DFT results

compound; symmetry; case; theory; remark; result
amorphous In-Ga-Zn oxide (In:Ga:Zn = 3:1:2); -; O atom (of those within 4 Å) whose 1s level changes most at an O vacancy (charge 0); r2SCAN ΔSCF; "not checked against measurements; a learned potential made the glass; some sites may ionize in a larger cell; some sites include a lasting rearrangement of the glass"; "mean O 1s core-level binding-energy shift over 18 sites (relative to the O mean in the defect-free film) -0.02 eV; XPS binding-energy shift of O 1s from the oxygen average in the defect-free film (lowest value among 18 sites) -0.52 eV; O 1s binding energy minus its mean over O atoms in the defect-free film, highest of 18 sites 0.61 eV; 1-standard-deviation spread of the O 1s XPS chemical shift over 18 sites 0.34 eV; average O 1s binding energy of the 3 sites bonded to 3 In and 1 Zn minus the average for O in the defect-free film -0.30 eV; O 1s core-level shift (CLS) averaged over the 3 sites with 1 In, 1 Ga and 2 Zn as bonded neighbours, referenced to the mean O binding energy in the defect-free film 0.10 eV"
non-crystalline In–Ga–Zn oxide with [In]:[Ga]:[Zn] = 10:1:1; -; "In atom (bonded to 6 O; 3.39 Å from the defect) at interstitial H (charge +1; as a hydroxyl; nearest metals In at 2.5 Å, In at 2.6 Å, Zn at 2.8 Å, In at 3.1 Å and Ga at 3.3 Å)"; LAK on r2SCAN geometries; "such values missed their lab check, which had only other elements; a learned potential made the glass"; ¹¹⁵In nuclear quadrupole coupling constant (C_Q) 182 MHz
clean Ru(0001) surface; -; "reaction Ru(dmbd)(CO)3 → C9H9O3Ru* + H* (by C-H scission; Ru(dmbd)(CO)3 = tricarbonyl(2,3-dimethylbutadiene)ruthenium) at a full inhibitor layer of butanethiol (bound by BuSH → C4H9S* + ½ H2; 5.7 per nm²), in-plane cell area 1.57 nm², pressure of the gas 10 Pa"; transition-state theory on optB88-vdW//r2SCAN+rVV10; "not checked against measurements; a structure isn't fully relaxed; from a constrained structure, not a true saddle; with estimated vibrations"; log10[k(250 °C)/s⁻¹] for the adsorbed precursor state reacting -54.4
amorphous Si3N4 with 4.3 NH2 and 4.3 NH per nm²; -; PCl3 adsorbed, 1.16 nm² cell; transition-state theory on ωB97M-V//r2SCAN+rVV10; "not checked against measurements; one patch of a glass that a learned potential made; the adsorbed molecule has a nearly broken bond; the slab has a lower form"; "Arrhenius E_des for intact molecular desorption at 250 °C 0.77 eV; lg(k_des/s⁻¹), molecular desorption, T = 150 °C 7.7; lg(k_des/s⁻¹), molecular desorption, T = 250 °C 9.5; lg(k_des/s⁻¹), molecular desorption, T = 350 °C 10.6; lg(k_des/s⁻¹), molecular desorption, T = 450 °C 11.5"
OH-terminated amorphous TiO2 (4.1 OH nm⁻²); -; "reaction O-H* + HfCl4 → O-HfCl3* + HCl at a full inhibitor layer of butanethiol (bound by BuSH + OH* → C4H9S* + H2O; 2.7 per nm²), less one molecule per cell,, in-plane cell area 1.46 nm², pressure of the gas 10 Pa"; transition-state theory on HSE06-D3(BJ)//r2SCAN+rVV10; "not checked against measurements; an unconfirmed saddle; one patch of a glass that a learned potential made; with estimated vibrations"; log10 of the probability of reaction per gas-surface collision at 250 °C 0.0
diamond cubic Si; Fd-3m; vacancy of Si next to interstitial H, net spin 0 μB at charge +1 and 1 μB at charge 0; HSE06 + one-dimensional multiphonon theory; "from an extrapolated curve; such values missed their lab check badly, and real capture can be far faster"; "σ_p(T = 300 K) for direct multiphonon capture of a hole at a defect of charge 0 2.7e-14 cm²; σ_p(T = 150 K) for direct multiphonon capture of a hole at a defect of charge 0 4.3e-14 cm²; σ_p(T = 450 K) for direct multiphonon capture of a hole at a defect of charge 0 1.9e-14 cm²; C_p (300 K, direct multiphonon capture, defect charge q = 0 before capture) 4.2e-07 cm³/s; E_a of the hole-capture cross-section σ_p(T) around 300 K (initial charge state q = 0) -0.02 eV"
the reaction cyclo[C(CH3)(SiH3)CHCHCHCH]* → (MeCp)* + SiH3* on Sc/Si-terminated ScSi(010) (axes c < a < b); -; -; rev-vdW-DF2; "not checked against measurements; the program warned about an electronic state"; ΔE_rxn (species adsorbed separately) -1.20 eV
C; Fd-3m; F on C's site, charge 0, spin 3/2, about C3v symmetry, nucleus: F with 1 C at 1.35 Å, part of the defect, 2.02 Å from the atom with the most spin; r2SCAN on HSE06 geometries; "a state with opposed spins is lower; not HSE06's ground state; in a test radical the isotropic part was over 25% off the all-electron value"; "a_iso(¹⁹F) 983 MHz; axial component b of the fluorine-19 hyperfine interaction (A∥ = a_iso + 2b) -30.5 MHz"
gaseous V(OiPr); -; name: isopropoxovanadium; ωB97M-V//ωB97X-D3(BJ); -; "V 4s component of the MO hosting the attached electron after geometry relaxation of the anion 78 %; weight of the relaxed anion's excess-electron orbital outside the span of the occupied free-atom shells 18 %; RMS radius of the excess-electron orbital in the relaxed anion 2.6 Å"
non-crystalline In–Ga–Zn oxide with [In]:[Ga]:[Zn] = 2:3:1; -; "O atom (neighbours Ga at 1.94 Å (which has 6 O), Ga at 1.97 Å (5 O), In at 2.06 Å (5 O); 2.81 Å from the defect) at an O vacancy (charge 0; the missing O was bonded to 2 In and 1 Ga; nearest metals In at 2.2 Å, In at 2.3 Å, Ga at 2.9 Å, In at 3.0 Å and Zn at 3.4 Å)"; HSE06 ΔSCF on r2SCAN geometries; "not checked against measurements; a learned potential made the glass; it may ionize in a larger cell"; O 1s core-level binding energy shift relative to the O average in the defect-free film -0.58 eV
gas-phase reaction SbH2Cl → SbH + HCl; -; -; transition-state theory on CCSD(T)//ωB97M-V; "not checked against measurements; the products need a change of spin"; "log10 of the high-pressure-limit rate constant in s⁻¹ at 200 °C -9.0; log10 of the high-pressure-limit rate constant in s⁻¹ at 300 °C -5.0; log10 of the high-pressure-limit rate constant in s⁻¹ at 400 °C -2.2"
C-doped Si3Ge (P-4m2, 2.08% of Ge sites substituted, 2.5×10²⁰ cm⁻³); -; non-SOC calculation, ordered alloy host at its undoped r2SCAN lattice constants, periodic neutral impurity array; DFT-r2SCAN; not checked against measurements; "ΔE_V on doping (host-core aligned) -0.004 eV; Bloch character retained by the valence band edge 98 %; C contribution to the valence band maximum 0.4 %; shift of the conduction band minimum on doping, referenced to the host atomic cores 0.001 eV; retained spectral weight at the conduction band minimum (CBM) 98 %; C character at the bottom of the conduction band 0.5 %"
second transition state in the aqueous oxidation of the Ga-P bond of Ga(OH)2(H2O)-PH2 (a cluster model of GaP) by H2O2; -; "3 further explicit waters, etchant at 1 mol/L, multistep oxidation; at this point: Ga-O forms"; B3LYP-D4/C-PCM; -; "Ga-P bond distance (bond to the leaving group) 2.458 Å; unsigned wavenumber of the imaginary mode 69 cm^-1; forming Ga–O bond distance 2.863 Å; ∠(incoming group···central atom–leaving group) 177 °"
amorphous ZrF4; -; reaction Zr* + 4 F* + 3 HCl(g) → Zr vacancy + ZrFCl3(g) + 3 HF(g) at a top Zr atom (originally bonded to 6 F), 1.39 nm² supercell; ωB97M-V//r2SCAN+rVV10; "r2SCAN+rVV10 missed its lab check on which materials etch; one site of one small amorphous model"; overall reaction energy, normalized per atom removed 3.63 eV
gaseous GeCl(NH2)2; -; name: diamidochlorogermanium; CCSD(T)//ωB97X-D3(BJ); not checked against measurements; "vertical ionisation energy (VIE) 8.27 eV; adiabatic ionization energy (AIE) 6.79 eV; EA (vertical) 1.57 eV; adiabatic EA 2.47 eV; vertical detachment energy of the anion 3.57 eV"
wurtzite ZnO doped with 4.17% Mg on the cation sites; -; fully relaxed, one Zn46Mg2O48 SQS, uniform switching through the layered hexagonal (P6_3/mmc) structure; r2SCAN+rVV10; -; "switched charge density along c divided by two (P_s) 85.1 μC/cm2; average anion displacement relative to the cations 1.247 Å; anion effective charge Z_eff averaged over its displacement -2.00 e"
the Σ85 (920)[001] symmetric tilt grain boundary in fcc Cu; -; -; DFT-PBEsol; the same calculation in r2SCAN missed its lab check; E_GB 1.026 J/m2
non-crystalline In–Ga–Zn oxide with [In]:[Ga]:[Zn] = 4:1:1; -; O atom (neighbours In at 2.09 Å (which has 4 O), Zn at 2.22 Å (5 O), In at 2.22 Å (5 O), In at 2.28 Å (6 O)), melt-quench model no. 4, without defects; DFT-r2SCAN; "not checked against measurements; a learned potential made the glass"; initial-state chemical shift of the O 1s binding energy from its mean in the defect-free film 0.60 eV
vacancy-compensated Ba-doped Pca2₁ ZrO2, Ba on 3.12% of cation sites and vacancies on 1.56% of O sites; -; ε_biax = 0%, (111) film, one Zr31BaO63 SQS, monodomain, axes: 1 long, 3 along P (P = 0 in fluorite); r2SCAN+rVV10; not checked against measurements; "C11 357 GPa; C22 349 GPa; C33 350 GPa; C23 114 GPa; C13 105 GPa; C12 134 GPa"
amorphous InGaZnO4; -; "O atom (bonded to 1 In, 1 Ga and 1 Zn; 3.09 Å from the defect) at an O vacancy holding one H (charge +1; as H on metal; the missing O was bonded to 2 In and 2 Zn; nearest metals Zn at 1.9 Å, In at 2.0 Å, In at 2.4 Å, Zn at 2.5 Å and Zn at 3.8 Å)"; DFT-r2SCAN; "such values missed their lab check; a learned potential made the glass"; "C_Q (e²qQ/h) of ¹⁷O 5.23 MHz; EFG tensor asymmetry 0.77"
gallium(III) phosphide; -; Si-for-P substitution, in the q = -1 charge state; DFT-PBEsol; -; "Si–Ga distance to the 4 nearest Ga neighbors 2.35 Å; radial force constant k_r between Si and each of its 4 nearest Ga neighbours 8.4 eV/Å²"
vacancy-compensated Y-doped Pca2₁ Hf0.5Zr0.5O2, Y on 6.25% of cation sites and vacancies on 1.56% of O sites; -; -2% biaxially strained (111) film, disorder represented by a single Hf15Zr15Y2O63 SQS, concerted polarization flip along the tetragonal pathway; HSE06 on r2SCAN+rVV10 geometries; -; calculated energy band gap (at the transition state) 5.26 eV
cubic lanthanum hexaboride; #221; r²SCAN geometry; r2SCAN + Boltzmann transport with a constant relaxation time; this method missed its lab check on Hall coefficients for a constant mean free path; initial slope dρ_H/dB of the ordinary Hall resistivity at 295 K (negative if electron-like) -3.67 ×10⁻¹⁰ m³/C
dangling bond on a Si atom back-bonded to three Si atoms, with F added, near the interface between Al2O3 and Si(001); -; interface 1 (Al2O3 on the upper Si(001) face), 0.9 Å into the Si; DFT-HSE06; "one site in one model; the site was built around H, so may be tight; a lower structure may be missing; the passivant also bonds to other atoms; not checked against measurements"; "BE w.r.t. interstitial F at 8.0 Å into Si (BE > 0 if bound, E_F = E_VBM of Si) 2.04 eV; BE vs. interstitial F at depth 8.0 Å in Si (E_F at Si midgap, positive = bound) 2.65 eV; binding energy E_B in the n-type limit (E_F at the Si CBM, reference: F interstitial 8.0 Å into the Si, positive means bound) 2.08 eV"
gas-phase reaction BF2(OH) → BF2 + OH; -; -; a collision-limit estimate on ωB97M-V//PBE0-D3(BJ); not checked against measurements; "upper limit of log10 k∞ (k∞ in s⁻¹) at 200 °C -51.5; upper limit of log10 k∞ (k∞ in s⁻¹) at 300 °C -39.4; upper limit of log10 k∞ (k∞ in s⁻¹) at 400 °C -30.8"
rhombohedral LAO; #167; aluminum–oxygen divacancy, charge-state-specific ground-state geometry; DFT-r2SCAN; not checked against measurements; (-2/-1) double acceptor level above the valence band 3.44 eV
OH-terminated amorphous SiO2 (4.1 OH nm⁻²); -; "reaction C4H11O2Si* + H* → C4H10 + H2O2Si* at a full inhibitor layer of butyltrihydroxysilane (bound by Si(nBu)(OH)3 + H* → SiC4H11O2* + H2O; 2.8 per nm²), surface cell area 1.45 nm²"; transition-state theory on r2SCAN+rVV10; "this method missed its lab check on layers' densities and losses; a higher saddle may lie on the way; one patch of a glass that a learned potential made; the slab has a lower form; with estimated vibrations"; "base-10 logarithm of the per-site net rate in s⁻¹ at 150 °C, assuming no competing reactions -15.3; base-10 logarithm of the per-site net rate in s⁻¹ at 250 °C, assuming no competing reactions -9.9; base-10 logarithm of the per-site net rate in s⁻¹ at 350 °C, assuming no competing reactions -6.2; base-10 logarithm of the per-site net rate in s⁻¹ at 450 °C, assuming no competing reactions -3.6"
amorphous In-Ga mixed oxide with a molar In-to-Ga ratio of 1:2; -; "H atom (of a hydroxyl; nearest O at 0.972 and 2.10 Å; its O has Ga at 1.95 Å (which has 5 O), In at 2.29 Å (5 O)) at interstitial H (charge -1; as a hydroxyl; nearest metals Ga at 2.4 Å, In at 2.5 Å, In at 2.8 Å, Ga at 2.9 Å and Ga at 3.0 Å)"; LAK on r2SCAN geometries; "such values missed their lab check, which had only other elements; a learned potential made the glass; it may ionize in a larger cell; metals trap two of the electrons, and in HSE06 such forms are almost never as stable as charge +1"; "²H quadrupolar coupling constant (C_Q) 0.276 MHz; EFG tensor asymmetry 0.04"
gas-phase dissociative ionization e⁻ + GaMe2(SH) → GaMe(SH) + CH3⁺ + 2 e⁻; -; -; B2GP-PLYP-D3(BJ)//ωB97X-D3(BJ); not checked against measurements; thermochemical reaction threshold ΔE(0 K) 12.92 eV
tetragonal titanium aluminide; #123; glide on (111) with slip vector 1/2[10-1]; RPBE on r2SCAN geometries; not checked against measurements; "unstable stacking-fault energy, relaxed only along the normal 859 mJ/m²; γ-surface energy at the full slip vector, atoms relaxed only perpendicular to the slip plane 662 mJ/m²"
NbP; I41md; free-standing 0.44 nm thick (112) film, 4 atomic layers, unlike faces with the top one Nb-terminated, 300 K, current along [1-10]; RPBE on rescaled r2SCAN geometries; not checked against measurements; "ballistic conductance per unit width for a Fermi level shift of -0.2 eV 2.45 G₀/nm; ballistic conductance per unit width for a Fermi level shift of -0.1 eV 1.39 G₀/nm; ballistic conductance per unit width for a Fermi level shift of +0.1 eV 1.13 G₀/nm; ballistic conductance per unit width for a Fermi level shift of +0.2 eV 2.14 G₀/nm"
rutile TiO2 with 1 Al for Ti and 1 F for O in 8 formula units; -; lowest arrangement found, (001) film at +2% biaxial strain, space group Cm; r2SCAN+rVV10; not checked against measurements; "strain-induced energy change ΔE from the zero-stress state 25.3 meV per formula unit; average in-plane stress σ_avg (> 0 for tension) 6.2 GPa"